{"compound": "crystalline Ta3Rh deposited on a-ZrO2, with 2 interfacial O atoms per nm²", "method": "r2SCAN", "remark": "a learned potential made the glass; this method failed its lab check", "effective work function [eV]": 3.829}
{"compound": "PtSc deposited on a-ZrO2", "method": "r2SCAN", "remark": "a learned potential made the glass; this method failed a lab check: effective work function on HfO₂", "effective work function [eV]": 3.675}
{"compound": "largely disordered HfLa deposited on a-ZrO2, with 7 interfacial O atoms per nm²", "method": "r2SCAN", "remark": "a learned potential made the glass; this method failed its lab check", "effective work function [eV]": 3.385}
{"compound": "crystalline PtW deposited on a-ZrO2", "method": "r2SCAN", "remark": "a learned potential made the glass; this method failed its lab check", "effective work function [eV]": 4.343}
{"compound": "Rh3Nb deposited on a-HfO2", "method": "r2SCAN", "remark": "a learned potential made the glass; this method failed a lab check: effective work function on HfO₂", "effective work function [eV]": 4.395}
{"compound": "Zr3Sc deposited on a-ZrO2", "method": "r2SCAN", "remark": "a learned potential made the glass; this method failed a lab check: effective work function on HfO₂", "effective work function [eV]": 3.663}
{"compound": "crystalline W3HfN4 deposited on a-Al2O3, with 2 interfacial O atoms per nm²", "method": "r2SCAN", "remark": "a learned potential made the glass; this method failed its lab check", "effective work function [eV]": 5.737}
{"compound": "AlZr on amorphous HfO2", "method": "r2SCAN", "remark": "a learned potential made the glass; this method failed a lab check: effective work function on HfO₂", "effective work function [eV]": 3.465}
{"compound": "Co3Cr deposited on a-HfO2", "method": "r2SCAN", "remark": "a learned potential made the glass; this method failed a lab check: effective work function on HfO₂", "effective work function [eV]": 4.297}
{"compound": "largely disordered Y3Pt on amorphous ZrO2", "method": "r2SCAN", "remark": "a learned potential made the glass; this method failed its lab check", "effective work function [eV]": 3.532}
{"compound": "Fe3Ta deposited on a-ZrO2", "method": "r2SCAN", "remark": "a learned potential made the glass; this method failed a lab check: effective work function on HfO₂", "effective work function [eV]": 4.018}
{"compound": "crystalline Ta on amorphous ZrO2 with 4.5 O/nm² between them", "method": "r2SCAN", "remark": "a learned potential made the glass; this method failed its lab check", "effective work function [eV]": 3.610}
{"compound": "crystalline RhRu deposited on a-ZrO2", "method": "r2SCAN", "remark": "a learned potential made the glass; this method failed its lab check", "effective work function [eV]": 4.776}
{"compound": "Pt3Be on amorphous HfO2", "method": "r2SCAN", "remark": "a learned potential made the glass; this method failed a lab check: effective work function on HfO₂", "effective work function [eV]": 4.810}
{"compound": "CuTi deposited on a-SiO2", "method": "r2SCAN", "remark": "a learned potential made the glass", "effective work function [eV]": 3.865, "work function of the parted electrode [eV]": 3.718}
{"compound": "Sc3Ti deposited on a-HfSiO4", "method": "r2SCAN", "remark": "a learned potential made the glass; this method failed a lab check: effective work function on HfO₂", "effective work function [eV]": 3.880}
{"compound": "largely disordered CaZr deposited on a-HfO2, with 4.5 interfacial O atoms per nm²", "method": "r2SCAN", "remark": "a learned potential made the glass; this method failed its lab check", "effective work function [eV]": 3.299}
{"compound": "crystalline Hf3Ti deposited on a-HfSiO4, with 7 interfacial O atoms per nm²", "method": "r2SCAN", "remark": "a learned potential made the glass; this method failed its lab check", "effective work function [eV]": 3.715}
{"compound": "crystalline MoWN2 on amorphous HfSiO4 with 2 O/nm² between them", "method": "r2SCAN", "remark": "a learned potential made the glass; this method failed its lab check", "effective work function [eV]": 4.654}
{"compound": "NbRu deposited on a-ZrO2", "method": "r2SCAN", "remark": "a learned potential made the glass; this method failed a lab check: effective work function on HfO₂", "effective work function [eV]": 4.028}
{"compound": "Sr3Co on amorphous ZrO2", "method": "r2SCAN", "remark": "a learned potential made the glass; this method failed a lab check: effective work function on HfO₂", "effective work function [eV]": 3.539}
{"compound": "crystalline Ta3Ru on amorphous ZrO2 with 7 O/nm² between them", "method": "r2SCAN", "remark": "a learned potential made the glass; this method failed its lab check", "effective work function [eV]": 4.181}
{"compound": "crystalline hafnium deposited on a-HfSiO4", "method": "r2SCAN", "remark": "a learned potential made the glass; this method failed its lab check", "effective work function [eV]": 3.884}
{"compound": "NiPd deposited on a-HfO2", "method": "r2SCAN", "remark": "a learned potential made the glass; this method failed a lab check: effective work function on HfO₂", "effective work function [eV]": 4.624}